Computed values

r2SCAN+rVV10 with PBEsol's Born charges and ε∞ run on perovskite CaTiO3 with 1 Na for Ca and 1 Nb for Ti in 8 formula units, one quasi-random cell, stress-free, space group P1, pseudocubic axes a ≤ b ≤ c, single domain at 0 K and fixed strain (remark: this method missed its lab check; the perovskite cell's tilts and polarity may come from its cation order; seems to include a switch that may be irreversible; the cell is polar, so this may be a frozen ferroelectric's response; its force constants are noisier than usual; r2SCAN+rVV10 overestimates undoped CaTiO3's permittivity) finished: field-induced polarization at 1 MV/cm along b in the softer sense = 16.38 μC/cm², energy stored per unit volume in a 1 MV/cm field along the softer of the ±b directions = 5.51 J/cm³